With LDA, we obtain for a nanosheet of HfS4Sn a theoretical electronic band gap of 0.2 eV. Calculations on CdO3Sn (space group C2/m) (under biaxial strain of -3% in the (001) plane) with LAK yield a conduction-band effective mass of 0.22 m₀. Calculations on MgSiP2 (space group P3m1) with r²SCAN (remark: without LO-TO splitting) yield a highest phonon wavenumber at q = 0 (without LO–TO splitting) of 563 cm⁻¹. When InN (P63mc) is measured, the bulk modulus is 125 GPa (wurtzite, X-ray diffraction). With GGA-PBEsol, we obtain for InN a bulk elastic modulus of 135 GPa.